At the r²SCAN level, LaCu4Al6 (Pbam) shows a K<sub>0</sub> of 96 GPa.
According to r²SCAN+rVV10, SrCu<sub>2</sub>GeS<sub>4</sub> (I-42m, No. 121) has a formation energy from the elements of -0.91 eV per atom.
According to r²SCAN, interstitial Al in MgB7 (Imma) has an excess volume of the cell with one added Al atom over the pristine cell of 13.3 Å^3 and a change in total magnetic moment of the cell on adding one Al atom of 0.00 Bohr magnetons.
At the derived from a search for surface states (r²SCAN+rVV10) level, defect chalcopyrite cadmium indium selenide (I-4, No. 82) (remark: may differ on a face or cut of like energy) shows a surface-to-bulk band gap ratio (semilocal DFT) of 58 %.